Simulation summary

AlScY [Cmcm, no. 63], (061) surface plane / r²SCAN+rVV10 / surface energy 1.50 J/m²
Mo₁₅O₄₈TaY₁₆ [P1̄, no. 2], (011̄) surface plane / r²SCAN+U / surface energy 1.45 J/m²
kagome-staircase Ni₃O₈V₂, (110) surface plane / r²SCAN+U / surface energy 1.06 J/m²
α-GeSe, (301) surface plane / r²SCAN+rVV10 / surface energy 0.34 J/m²
W5Si3 [I4/mcm], (110) surface / r2SCAN / surface energy 2.35 J/m²
BaNO₂Ta [P4/mmm, no. 123], (211) surface plane / r2SCAN / surface energy 1.17 J/m²
Si₂₄Ta₁₁Zr [C2, no. 5], (131̄) surface plane / r2SCAN / surface energy 2.27 J/m²
B₂Ni₅ [C2/c, no. 15], (100) surface plane, NSP calculation / r2SCAN / surface energy 2.76 J/m²
AlRhSc [Pnma, no. 62], (100) surface plane / r2SCAN / surface energy 1.67 J/m²
Hg₃Pd₂Sc₃ [P6̄2m, no. 189], (101̄1) surface plane / r2SCAN / surface energy 1.23 J/m²
Ag₃GeO₄ [P4̄3n, no. 218], (110) surface plane / r2SCAN / surface energy 0.61 J/m²
AgInTe₄Zn₂ [I4̄2m, no. 121], (101) surface plane / r2SCAN / surface energy 0.36 J/m²
Co13Ni2 [P-1], (001) surface / r2SCAN / surface energy 2.40 J/m²
In₇La₃Pt₄ [C2/m, no. 12], (112) surface plane / r²SCAN+rVV10 / surface energy 1.07 J/m²
Cr₃IrN [Pm3̄m, no. 221], (100) surface plane / r2SCAN / surface energy 2.02 J/m²
CoSn [P6₃/mmc, no. 194], (101̄2) surface plane / r2SCAN / surface energy 1.36 J/m²
CoSn₂ [C2/m, no. 12], (101̄) surface plane / r2SCAN / surface energy 0.97 J/m²
orthorhombic O₃PrSc, (140) surface plane / r2SCAN / surface energy 1.54 J/m²
Cu₂GeS₂Te₂Zn [P1, no. 1], (100) surface plane / r2SCAN / surface energy 0.40 J/m²
Mo2OsB2 [Pnnm], (010) surface / r2SCAN / surface energy 2.93 J/m²
GeLa₄Se₃ [I4/mmm, no. 139], (105) surface plane / r2SCAN / surface energy 0.83 J/m²
CoRu₅Sc₆ [Immm, no. 71], (011) surface plane / r2SCAN / surface energy 1.81 J/m²
monoclinic O₃Y₂ [C2/m, no. 12], (401) surface plane / r2SCAN / surface energy 1.07 J/m² [experiment: O3Y2 (monoclinic, C2/m): mean surface energy 2.78 J/m² (surface enthalpy)]
InLi₃Nb₈O₂₂ [P1, no. 1], (011̄) surface plane / r2SCAN / surface energy 0.77 J/m²
AgLa₂Ni₂ [Cmmm, no. 65], (151) surface plane, NSP calculation / r²SCAN+rVV10 / surface energy 1.15 J/m²
N₂Zr₃ [R3̄c, no. 167], (101̄0) surface plane / r2SCAN / surface energy 2.29 J/m²
O₆SnTi₂ [P3̄1m, no. 162], (101̄1) surface plane / r2SCAN / surface energy 0.95 J/m²
YPdCd2 [Cmcm], (010) surface / r2SCAN / surface energy 1.09 J/m²
CdF₅In [C2/c, no. 15], (102̄) surface plane / r2SCAN / surface energy 0.46 J/m²
Ca₃O₇Zr₂ [Cmcm, no. 63], (001) surface plane / r²SCAN+rVV10 (remark: may be polar) / surface energy 3.00 J/m²
Mo₂N₅Na₃ [I4₁, no. 80], (120) surface plane / r2SCAN / surface energy 1.01 J/m²
TiS [P63/mmc], (10-10) surface / r2SCAN / surface energy 1.17 J/m²